Computed values

Cs₂ZrO₃ [Cmcm]
functional: DFT-r2SCAN
elastic constant C11: 78.6 GPa
elastic constant C12: 30.2 GPa
elastic constant C13: 17.8 GPa
elastic constant C22: 64.8 GPa
elastic constant C23: 32.3 GPa
elastic constant C33: 124 GPa

MgPd₃Ga₂ [P4/mmm]
functional: DFT-r2SCAN
unscreened Drude ħω_p: 6.97 eV
smallest principal Drude plasma energy ħω_p: 6.16 eV
energy of the lowest-lying plasmon: 12.93 eV
negative of the ratio of the real to the imaginary part of the permittivity at 633 nm: 1.6
solar absorptivity of the opaque material: 28 %
daylight transmission at 10 nm thickness: 52 %

C₁₀H₁₀N₂O₈ [P-1]
functional: r2SCAN+rVV10
electron effective mass along [100]: 2.1 m_0
conduction-band effective mass 7° off the ac-plane normal: 27 m_0

Ca₃Pt₃Ga₈ [Immm]
functional: DFT-r2SCAN
average partial charge on calcium by Bader partitioning: 1.40 e
average partial charge on platinum by Bader partitioning: -1.20 e
average partial charge on gallium by Bader partitioning: -0.07 e

CeHg₂In₃Br₆ [C2/m]
functional: r2SCAN+U
Ce-projected spin moment magnitude from a calculation with spin-orbit coupling: 1.00 μB
net spin moment with SOC: 0.99 μB per formula unit

C₅H₇I₃N₂ [P-1]
functional: DFT-HSE06
calculated direct band gap: 2.50 eV
calculated band gap in the presence of spin-orbit coupling: 2.22 eV
calculated lowest direct bandgap including spin-orbit interaction: 2.32 eV

BaZn2GaSn [I4mm]
functional: DFT-r2SCAN
small-sphere absorption in water over the 400–700 nm range: 13 μm²/μm³
small-sphere absorption in water over the 700–1350 nm range: 7.1 μm²/μm³

Cs₁₃Nb₂In₆As₁₀ [P-1]
functional: r2SCAN+rVV10
electron occupation of the 5p subshell per cesium atom: 5.9
Cs 5p-band center vs. VBM (occupied states): -10.61 eV
electron occupation of the 4d subshell per niobium atom: 4.2
electron occupation of the 5s subshell per indium atom: 1.4
In 5s-band center vs. VBM (occupied states): -5.03 eV
electron occupation of the 5p subshell per indium atom: 1.8

Ca₃RuGa₃Ge₂ [P-62m]
functional: DFT-r2SCAN
mean imaginary part of the interband dielectric function from 800 to 2500 nm: 24

Tl₂BaI₄ [Cmmm]
functional: DFT-HSE06
calculated direct band gap: 2.80 eV
calculated band gap in the presence of spin-orbit coupling: 2.17 eV
calculated lowest direct bandgap including spin-orbit interaction: 2.36 eV

Ba₃Pd₃Ga [C2/m]
functional: DFT-r2SCAN
EFG V_zz (Ga): 6.42 ×10²¹ V/m²
asymmetry parameter of the electric field gradient at Ga: 0.04
magnitude of the Ga quadrupole coupling constant: 26.6 MHz
highest ν_NQR(Ga): 13.3 MHz

BaAlSi [P6₃/mmc]
functional: DFT-r2SCAN
remark: metallic, and in good metals electrons carry most of the heat
B/G: 1.28
speed of longitudinal sound waves: 5.28 km s⁻¹
transverse wave speed c_T: 3.27 km s⁻¹
Debye velocity: 3.60 km s⁻¹
T_Debye: 354 K
κ_min: 0.71 W/(m K)

GdAu2Zn3 [P6/mmm]
functional: DFT-r2SCAN
saturation magnetisation μ_0M_s: 0.79 T
spin polarisation P(E_F): -22 %

Sr₃Pd₄Al₂ [C2/m]
functional: DFT-r2SCAN
minimum Pd–Al interatomic distance: 2.52 Å
minimum Sr–Pd interatomic distance: 3.12 Å

La9Ga4 [I4/m]
functional: DFT-r2SCAN
reflectance (λ = 450 nm): 62 %
reflectance (λ = 550 nm): 62 %
reflectance (λ = 633 nm): 61 %
reflectance (λ = 650 nm): 61 %

ScCo [Cmcm]
functional: DFT-r2SCAN
enthalpy of formation: -0.1 eV per atom

SmFe₂Ge₂ [I4/mmm]
functional: DFT-r2SCAN
Sm 5d contribution to N(E_F) in states per eV per Sm atom: 0.36
Fe 3d contribution to N(E_F) in states per eV per Fe atom: 0.50
Ge 4s contribution to N(E_F) in states per eV per Ge atom: 0.015
Ge 4p contribution to N(E_F) in states per eV per Ge atom: 0.15

V4Mo5Cr [P4/mmm]
functional: DFT-r2SCAN
electron occupation of the 3d subshell per vanadium atom: 3.9
centre of gravity of the occupied V 3d states with respect to the Fermi energy: -1.70 eV
electron occupation of the 4d subshell per molybdenum atom: 5.3
centre of gravity of the occupied Mo 4d states with respect to the Fermi energy: -2.32 eV
electron occupation of the 3d subshell per chromium atom: 5.1
centre of gravity of the occupied Cr 3d states with respect to the Fermi energy: -2.03 eV

YCuAuGa₂ [P4/nmm]
functional: DFT-r2SCAN
enthalpy of formation: -0.6 eV per atom

Li₄Zn(NH₂)₆ [C222₁]
functional: DFT-r2SCAN
electron effective mass along b: 0.48 m_0
electron mass parallel to the c-axis: 0.54 m_0
electron effective mass along [100]: 0.55 m_0

ordered CoSe₀.₅S₀.₅ [P2]
functional: r2SCAN+rVV10
elastic constant C11: 94.8 GPa
elastic constant C12: 13.1 GPa
elastic constant C13: 12.1 GPa
elastic constant C22: 34.1 GPa
elastic constant C23: 9.4 GPa
elastic constant C33: 68.2 GPa

BaSnF₄ [Cmcm]
functional: DFT-r2SCAN
minimum Sn–F interatomic distance: 2.08 Å
minimum Ba–F interatomic distance: 2.49 Å

Y₄Ni₃Zn [Pmm2]
functional: DFT-r2SCAN
reflectance (λ = 450 nm): 54 %
reflectance (λ = 550 nm): 57 %
reflectance (λ = 633 nm): 58 %
reflectance (λ = 650 nm): 58 %

Y₂MnPt₃Si₄ [P-4m2]
functional: DFT-r2SCAN
elastic constant C11: 220 GPa
elastic constant C12: 85.8 GPa
elastic constant C13: 125 GPa
elastic constant C33: 217 GPa
elastic constant C44: 73.5 GPa
elastic constant C66: 63.1 GPa

La₁₁Au₄Al₉ [Cmmm]
functional: DFT-r2SCAN
ω_p: 2.35 eV
Fermi velocity v_F (rms): 3.18 ×10⁵ m/s
product of resistivity and mean free path: 30.3 ×10⁻¹⁶ Ω m²
lowest plasma frequency ω_p: 1.62 eV
largest intraband plasma frequency: 3.32 eV
ρλ product along the best axis: 16.1 ×10⁻¹⁶ Ω m²

Hf₂ZrInB [P4/mmm]
functional: DFT-r2SCAN
reflectance (λ = 450 nm): 58 %
reflectance (λ = 550 nm): 47 %
reflectance (λ = 633 nm): 48 %
reflectance (λ = 650 nm): 48 %

SrZrSb₂ [R3m]
functional: r2SCAN+rVV10
maximum ρλ over the transport axes: 62.9 ×10⁻¹⁶ Ω m²

NbV₅Rh₂ [P-4m2]
functional: DFT-r2SCAN
interband ε_2 at 3 eV: 17
interband ε_2 at 5 eV: 11

CrIr [Cmmm]
functional: DFT-r2SCAN
interband ε_2 at 3 eV: 35
interband ε_2 at 5 eV: 11

RuZnSn [I4/mmm]
functional: DFT-r2SCAN
electron occupation of the 4d subshell per ruthenium atom: 7.8
centre of gravity of the occupied Ru 4d states with respect to the Fermi energy: -2.24 eV
electron occupation of the 3d subshell per zinc atom: 10
centre of gravity of the occupied Zn 3d states with respect to the Fermi energy: -7.59 eV
electron occupation of the 5s subshell per tin atom: 1.4
centre of gravity of the occupied Sn 5s states with respect to the Fermi energy: -7.66 eV

Sm₃NS₃ [Pnma]
functional: DFT-r2SCAN
electron effective mass: 0.55 m_0

Li₂NiAlO₄ [P2/m]
functional: r2SCAN+U
enthalpy of formation: -2.3 eV per atom